Computed values

Compound, Space group, Functional, m_h* (harmonic average over directions) [m_0], G_H [GPa], Aggregate Young's modulus Y (VRH) [GPa], Highest zone-center phonon frequency of the computed cell [cm⁻¹], Mixing energy relative to MgZn₃O₄ and MgCd₃O₄ in the Amm2 structure [meV atom⁻¹], Poisson's ratio ν_H in the Hill approximation
MgZn₂CdO₄ (magnesium zinc cadmium oxide), Pm, GGA-PBEsol, 0.492, 27.53, 76.45, 587.2, 19.04, 0.389